{"compound": "tetragonal FeRh3Al2 intermetallic", "space_group": "P4/mmm", "system": "+3% [100] uniaxial strain", "method": "SevenNet-l3i5 (machine-learned potential)", "strain energy Es [meV per atom]": 2.283, "uniaxial stress (+ tensile, − compressive) [GPa]": 1.732}
{"compound": "Zr2SnS6", "space_group": "C2/m", "method": "DD-r2SCANH", "calculated bandgap energy [eV]": 1.72}